Compound  Symmetry  Case  Functional  Remark  Result
Al₄BAs₅  R3m, #160  -  r²SCAN  -  effective mass of electrons 0.12 m₀
Au₂Rb₃Cs₃Br₄  C2/m, #12  -  PBEsol  doubtful  hole conductivity effective mass (directional harmonic mean) 1.571 m₀
AuBa₂  P3̄m1, #164  shear strain of +4.5% between the [112̄0] and [0001] directions  vdW-DF2  without LO-TO splitting  highest optical phonon frequency at Γ 80 1/cm
CuPdRb₂Cl₆  Fm3̄m, #225  -  HISS  -  electronic density of states near the Fermi level (within about 0.4 eV) 0.208 states/eV per atom
SrTe2O6  R3  -  HSE06+D3  -  Γ-point frequency of the computational cell's topmost phonon branch 740.0 1/cm
Sn₂ZrSSe₅  P3m1, #156  -  mBEEF  doubtful: it includes the strain energy of another functional's geometry  formation enthalpy -0.70 eV atom⁻¹
AgCa₂Si  Fm3̄m, #225  -  HSE06  -  theoretical band-gap energy 0.00 eV
ε-TiO  -  +1.5% (0001) biaxial strain  LDA  -  electronic density of states near the Fermi level (within about 0.2 eV) 0.168 states/eV per atom
SnTiNb₂S₈  P1̄, #2  +3% strain along the [001] axis, no transverse cell relaxation  rev-vdW-DF2  -  electronic density of states near the Fermi level (within about 0.4 eV) 0.424 states/eV per atom
Cd₅Se₄Te  R3m, #160  -  vdW-DF-cx  -  formation enthalpy -0.49 eV atom⁻¹
Ti2MoTe6  C2/m  -  r2SCAN+SOC  doubtful: it includes the strain energy of another functional's geometry  formation enthalpy -0.56 eV atom⁻¹
AlScN₂  P4/nmm, #129  -  PBEsol  -  formation enthalpy -1.65 eV atom⁻¹